Within DFT-r2SCAN, the Σ25 (430)[001] symmetric tilt grain boundary in rock-salt ZrN (remark: may depend on the cell's size) is found to have a largest interstitial void radius, measured to the nearest nucleus of 2.32 Å.

Within DFT-r2SCAN, the Σ3 (111)[1-10] symmetric tilt grain boundary in diamond-cubic Si is found to have a largest interstitial void radius, measured to the nearest nucleus of 2.52 Å.

a (120) twinning interface in monoclinic ZrO2 was studied in DFT-r2SCAN, where its largest interstitial void radius, measured to the nearest nucleus equals 2.16 Å.

Within DFT-r2SCAN, the Σ3 ATGB with boundary planes (55-1) and (117) and tilt axis [1-10] in cubic rock-salt TiN (remark: a lower structure may exist) is found to have a largest interstitial void radius, measured to the nearest nucleus of 2.03 Å.

Within DFT-r2SCAN, the Σ13 (320)[001] symmetric tilt grain boundary in CsCl-type IrAl is found to have a largest interstitial void radius, measured to the nearest nucleus of 2.21 Å.

Within DFT-r2SCAN, the asymmetric 51.7° grain boundary (6 -8 5)/(2 0 -1) (Σ25) in fcc Rh is found to have a largest interstitial void radius (void center to nearest nucleus) of 2.20 Å.

the 66° asymmetrical (3 -2 5)/(-4 -1 5) grain boundary of NiSi (MnP structure) was studied in DFT-r2SCAN (remark: a lower structure may exist; may depend on the cell's size), where its largest interstitial void radius (void center to nearest nucleus) equals 2.19 Å.

the Σ29 (730)[001] symmetric tilt grain boundary in bcc Mo was studied in DFT-r2SCAN, where its largest interstitial void radius, measured to the nearest nucleus equals 2.15 Å.